## H(ads) on TaSi2(10-12) (Si termination, CH3O precoverage 7.9 nm⁻²), slab area 1.53 × 10⁻¹⁴ cm² per cell
rev-vdW-DF2 results
remark: the surface itself rearranges; the layer rearranges into a lower form than its reference; the layer has a lower arrangement that the search missed; the search may have missed a lower arrangement of the layer; may include a further rebuilding of the surface
shortest H–Si bond length between adsorbate and surface: 1.73 Å
shortest H–Ta bond length between adsorbate and surface: 1.87 Å

## atomic H adsorbed on Si-terminated C54-TiSi2(111) precovered with 3.9 (Cp) per nm², slab area 1.82 × 10⁻¹⁴ cm² per cell
rev-vdW-DF2 results
remark: the layer has a lower arrangement that the search missed
shortest H–Si bond length between adsorbate and surface: 1.59 Å
shortest H–Ti bond length between adsorbate and surface: 1.95 Å